HSE06-D3(BJ)//r2SCAN+rVV10 predicts that the reaction SiCl3CH3(g) → SiCl2CH3* + Cl* (dissociative adsorption) at two neighbouring atoms of a step's edge (bare C and bare C) on bilayer-stepped 4H-SiC(0001), otherwise H-saturated (lateral cell area of 2.62 nm²) (remark: r2SCAN+rVV10 missed its lab check on barriers; a spin crossing wasn't calculated; the saddle may be that of another motion) has an activation barrier (largest rise from a minimum to a saddle) of 1.27 eV and a reverse barrier (largest rise from a minimum to a saddle) of 2.26 eV.